DFT results

compound; symmetry; theory; remark; result
monoclinic Al2CaSi3O10; Cc; r²SCAN; -; "elastic constant (C44) 32.8 GPa; elastic constant (C55) 33.2 GPa; elastic constant (C66) 27.2 GPa; elastic constant (C15) 15.1 GPa; elastic constant (C25) -6.5 GPa; elastic constant (C35) 6.0 GPa"
monoclinic Rb2MoO8; P21/c; HSE; -; theoretical band gap 3.26 eV
hexagonal Al3Cu2Ce; P6/mmm; r²SCAN; -; "mean Bader basin volume (Ce) 21.2 Å³; mean Bader basin volume (Cu) 20.0 Å³; mean Bader basin volume (Al) 13.9 Å³"
orthorhombic Co2NbP; Pnma; r²SCAN; -; "mean Bader basin volume (Nb) 12.8 Å³; mean Bader basin volume (Co) 11.2 Å³; mean Bader basin volume (P) 13.1 Å³"
MgPtZn2; I4/mmm; r²SCAN; metallic, and in good metals electrons carry most of the heat; "electronic thermal conductivity by Wiedemann Franz at 300 K 94 W/(m K); bulk over shear modulus 2.39; longitudinal sound speed 4.43 km/s; transverse sound speed 2.30 km/s; mean sound speed 2.57 km/s; Debye temperature 313 K; minimum lattice thermal conductivity 0.84 W/(m K)"
hexagonal Ir3Ni2Y; P6/mmm; r²SCAN; -; resistivity times mean free path along worst axis 11.1 ×10⁻¹⁶ Ω m²
tetragonal Ga3Cu4MgY2; P-4m2; r²SCAN; -; "colour CIELAB (L*) 78; colour CIELAB (a*) 12; colour CIELAB (b*) 17; colour CIELAB (C*) 21"
YbPdCu4; F-43m; r²SCAN; -; "electrons per atom (filled shells, Yb 5d) 2.3; band centre from the Fermi level (filled shells, Yb 5d) -3.36 eV; electrons per atom (filled shells, Yb 4f) 13.7; band centre from the Fermi level (filled shells, Yb 4f) -0.30 eV; electrons per atom (filled shells, Pd 4d) 9.4; band centre from the Fermi level (filled shells, Pd 4d) -2.67 eV"
monoclinic AuY2Ge; P21/m; r²SCAN; -; "colour CIELAB (L*) 75; colour CIELAB (a*) -1; colour CIELAB (b*) 7; colour CIELAB (C*) 7"
hexagonal PbS; P63mc; r2SCAN+rVV10 shifted to the HSE06 gap; -; "theoretical onset above band gap 0.39 eV; onset of direct absorption at 10 per μm 2.32 eV; direct absorption at 589 nm 5.0 per μm; efficiency of an ideal solar cell 0.5 μm thick by direct absorption 15.6 %"
Mg10ZnIn6; P-31m; r²SCAN; -; "interband ε2 (3 eV) 6.7; interband ε2 (5 eV) 1.3"
tetragonal RuMn2V3; P4/mmm; r²SCAN; -; "interband ε2 (0.5 eV) 60; interband ε2 (0.75 eV) 54; interband ε2 (1 eV) 39; interband ε2 (1.25 eV) 35; interband ε2 (1.5 eV) 27; interband ε2 (2 eV) 25"